First-principles data

When the (311) surface plane of L12 TiPd3 (4.7 Å thick film) is calculated with r2SCAN, the density of electronic states g(E) within roughly 0.2 eV on either side of the Fermi level is 0.570 states/eV per atom.

We ran r2SCAN on the (10-10) surface of Sc3ZnAl3Ge2 (P-62m) (11.7 Å film) and found that its density of electronic states g(E) within roughly 0.2 eV on either side of the Fermi level is 0.338 states/eV per atom.